DFT results

At the PBEsol level, a (1 0 0)-oriented surface of Tc2P3 [C2/m] (20.4-Å-thick slab) shows a density of states within about 0.2 eV of the Fermi level of 0.366 states/eV per atom. At the HSE06 level, Zn2Au3Cu3Ba8 [Fmm2] shows a volume of 35.6 Å³/atom. According to HSE06, a (1 0 0)-oriented surface of OsCs2O2Cl4 [I4/mmm] (3.6-Å-thick slab) has a surface energy of 0.13 J/m2. According to LDA, a (10-10)-oriented surface of In3Cu2Y3 [P-62m] (6.5-Å-thick slab) (remark: doubtful: it includes the strain energy of another functional's geometry) has a surface energy of 1.56 J/m2. According to PBEsol, InPd2Yb2 [P4/mbm] has a density of states within about 0.4 eV of the Fermi level of 0.361 states/eV per atom. According to r2SCAN, FeAcNaH6 [P3m1] has a lattice constant a of 4.932 Å and a lattice constant c of 4.458 Å. At the PET-OMat-S (machine-learned potential) level, the (100) surface of GdFe2B2 [I4/mmm] (3.6 Å film) shows a surface energy of 2.40 J/m2. At the rev-vdW-DF2 level, a (10-10)-oriented surface of Ir3Mg2Sb [P-3m1] (11.5-Å-thick slab) shows a density of states within about 0.2 eV of the Fermi level of 0.385 states/eV per atom. According to r2SCAN, a silver substitutional on magnesium (AgMg) in InRh2Mg [Fm-3m] (doped with 12.5% silver) has a density of states within about 0.4 eV of the Fermi level of 0.382 states/eV per atom. Experimentally, KTaO3 (Pm-3m) has a band gap of 3.5 eV (n-type). According to DD-RSH-CAM, KTaO3 [C2/m] has a theoretical widest gap near the Fermi level of 7.747 eV and a theoretical gap between filled and empty levels of 7.747 eV. At the r²SCAN+D3(BJ)+SOC level, a lithium substitutional on silver (LiAg) in ZnAgPd3 [C2/m] (1 out of 6) shows a density of states within about 0.4 eV of the Fermi level of 0.390 states/eV per atom. According to LDA, a (1 0 0)-oriented surface of SnSe3 [P21/m] (16.8-Å-thick slab) has an electron affinity of 4.70 eV. According to MS0, neutral boron in an interstitial position (B(i)) in Ti2TaC2Si [P-3m1] (pure-element reservoirs, 48-atom supercell) (remark: doubtful: it includes the strain energy of another functional's geometry) has a formation energy of 1.14 eV. According to AM05, ordered Ba2AuS2Br0.5Cl0.5 [P2/m] (remark: doubtful: it includes the strain energy of another functional's geometry) has an energy of mixing from Ba2AuS2Br and Ba2AuS2Cl in the R-3m structure of 13.98 meV/atom. According to optB88-vdW, a (0001)-oriented surface of Al4Ir2Mn [R-3m] (13.4-Å-thick slab) has a theoretical band gap of 0.00 eV. At the r2SCAN level, the (101) surface of Ti5Co4Al [P4/mmm] (8.5 Å film) (remark: doubtful) shows a work function of 4.03 eV. According to PBEsol, a neutral vacancy on the fluorine sublattice (VF) in AgF2H [R-3m] (pure-element reservoirs, 32-atom supercell) has a formation energy of 3.83 eV. According to PET-OMAD-S (machine-learned potential), SnAg6Sb [P4/mmm] has a volume of 18.3 Å³/atom. At the HSE06 level, a (1 0 0)-oriented surface of Zn2MgS2Se [Imm2] (9.7-Å-thick slab) shows a surface energy of 0.44 J/m2. At the r2SCAN level, RhBa2 [P-3m1] shows a lattice constant a of 4.505 Å and a lattice constant c of 7.451 Å. According to r2SCAN, the (001) surface of CoNi2Se4 [C2/m] (10.6 Å film) has a density of states within about 0.2 eV of the Fermi level of 0.736 states/eV per atom. At the HSE06 level, the (100) surface of Ru3Ga2Al [Cmmm] (4.2 Å film) shows a theoretical band gap of 0.00 eV. According to BEEF-vdW, B2NP [P-4m2] has an elastic constant C13 of 109.8 GPa, an elastic constant C33 of 469.9 GPa, an elastic constant C44 of 227.0 GPa, a Poisson's ratio (Hill average) of 0.145, a Vickers hardness (empirical estimate) of 31.43 GPa and a longitudinal speed of sound in a polycrystal of 12.55 km/s. According to PBEsol, the (001) surface of SrGa2Al [Pnma] (11.4 Å film) (remark: doubtful) has a density of states within about 0.2 eV of the Fermi level of 0.422 states/eV per atom.